With PBEsol ΔSCF on r²SCAN+rVV10 geometries, we obtain for a surface Ta atom (bonded to 5 N, and to S of the adsorbate; 0.6 Å below the adsorbate-free surface's top heavy atom) beside intact adsorbed BuSH on distorted form of the adsorbate-free c-TaN(100) surface (coverage 0.65 per nm²) (remark: its lab check passed, but had no case like this; the thin slab distorts; the surface is metastable, as it has a lower form; the slab is probably too thin, so it may be 0.4 eV off; its calibration, in a metal, may not carry over) a core-level Ta 4f7/2 binding energy (from the Fermi level, calibrated to one measured line) of 23.67 eV.

With RPBE ΔSCF on r²SCAN+rVV10 geometries, we obtain for a surface Ta atom (bonded to 10 Ta, and to Al of the adsorbate; level with the adsorbate-free surface's top heavy atom; one of 2 alike) beside the adsorbed product of the step AlMe2* → AlMe* + Me* (earlier: AlMe3 monomer dissociates at its bond to Me) on clean Ta(110) surface (coverage 0.81 per nm²) (remark: its lab check passed, but had no case like this; the product may have lower forms) a core-level Ta 4f7/2 binding energy (from the Fermi level, calibrated to one measured line) of 21.66 eV and a core-level Ta 4f7/2 binding-energy shift (relative to the substrate's own line) of 0.09 eV.